| Compound | Space group | System | Functional | Remark | Bulk modulus [GPa] |
|---|---|---|---|---|---|
| tetragonal Cu6AuSn | P4/mmm | - | SevenNet-l3i5 (machine-learned potential) | - | 132 |
| HfCd2 | Fd-3m | - | vdW-DF-C09 | - | 111 |
| orthorhombic TiW2NbSi4 | Pmm2 | - | PET-MAD-S 1.6 (machine-learned potential) | doubtful: it relaxed to a cell whose proportions differ from the given one's by over 8% | 163 |
| vacancy-ordered double perovskite Rb2SnCl6 | Fm-3m | - | SevenNet-0 (machine-learned potential) | - | 7 |
| cubic Ti3SiGe4 | P-43m | fixed Sn3SiGe4 cell | PET-OMat-S (machine-learned potential) | - | 36 |
| orthorhombic TaVCN | Pmm2 | - | MACE-MPA-0 (machine-learned potential) | - | 311 |
| trigonal InAlP2 | P3m1 | - | DFT (LDA) | - | 79 |
| zinc-blende GeC | - | - | PET-MAD-S 1.6+D3(BJ) (machine-learned potential) | - | 184 |